We ran r²SCAN on a Ga atom (bonded to 5 O; 3.42 Å from the defect) at an O vacancy (charge +2; the missing O was bonded to 3 In and 1 Zn; nearest metals In at 2.2 Å, In at 2.4 Å, Zn at 2.5 Å, In at 2.5 Å and Zn at 3.1 Å) in InGaZnO4 in the amorphous phase (remark: not checked against measurements; a learned potential made the glass; without the cell's charged background, about 0.2 eV higher per unit of positive charge; with the core hole its sign may differ) and found that its Ga 1s XPS binding energy shift (initial-state approximation) referenced to the mean of all Ga sites in the defect-free film is 0.71 eV and its initial-state gallium 1s core-electron binding energy minus that of the same atom without the defect is 0.41 eV.